compound  system  functional  remark  result
Mo(110), with half a layer of O in threefold hollows (2×1)  C atom (bonded to H, O and C, and to 2 Mo of the surface) of intact adsorbed MeCHO, coverage 0.89 per nm²  r2SCAN on r2SCAN+rVV10 geometries  -  ground-state Bader charge of C 0.18 e; final-state Bader charge of C, including the core-hole charge -0.65 e; screening electrons gained by the adsorbate with the core hole (Bader count, which overstates charge transfer) 0.74
α-cristobalite SiO2(101) surface with 4.9 single silanol groups per nm²  C atom (in C10H23MoN3; bonded to 2 H and N) of the adsorbed product of the step O-Mo(NtBu)2(NMe2)* + O → O-Mo(NtBu)2(NMeCH2)* + OH (earlier: Mo(NtBu)2(NMe2)2 binds at O-H and loses NMe2 as HNMe2), areal coverage of 0.61 per square nanometer  r2SCAN on r2SCAN+rVV10 geometries  the product may have lower forms  ground-state Bader charge of C 0.58 e; site-resolved C spin moment in the electronic ground state 0.17 μ_B
bare Si(100), with buckled dimers (p(2×2))  C atom (bonded to H and 2 C; one of 3 alike) of intact adsorbed pyridine, coverage 0.85 per nm²  r2SCAN on r2SCAN+rVV10 geometries  less sure, as electrons probably drifted into a level that the hole pulls down  final-state Bader charge of C, including the core-hole charge -1.23 e; screening electrons gained by the adsorbate with the core hole (Bader count, which overstates charge transfer) 0.47
amorphous HfO2 with 6.7 OH per nm²  C atom (bonded to H and 2 N; C-N 1.33 to 1.35 Å) of intact adsorbed 1,2,4-triazole, coverage 0.84 per nm²  r2SCAN on r2SCAN+rVV10 geometries  one small patch, and a learned potential made the glass  ground-state Bader charge of C 1.07 e
adsorbate-free Ru(0001)  C atom (bonded to 2 H, C and Si) of intact adsorbed Si(nPr)Cl3, areal coverage of 0.99 per square nanometer  r2SCAN on r2SCAN+rVV10 geometries  at best metastable, as a reacted form is lower  ground-state Bader charge of C -0.75 e; final-state Bader charge of C, including the core-hole charge -1.44 e; screening electrons gained by the adsorbate with the core hole (Bader count, which overstates charge transfer) 0.44